Calculated properties

With revTPSS, we obtain for a sheet of Sn2PtS5Se (Cm) (1 layer) (remark: doubtful) an ionization energy of 6.3 eV.